r2SCAN+U run on KMn2(PO4)3 (P213) finished: bulk modulus B0 = 112 GPa